DFT results

When BaSrCr2O6 (Fm-3m) (+2% biaxial strain in the (001) plane) is calculated with PBEsol, the density of states within about 0.2 eV of the Fermi energy is 0.725 states/eV per atom, the highest spin magnetic moment among all atomic sites is 1.615 Bohr magnetons, the energy difference ΔE with respect to the unstrained lattice is 8.133 meV/atom and the average in-plane stress (σ_xx + σ_yy)/2 (tensile > 0) is 5.744 GPa.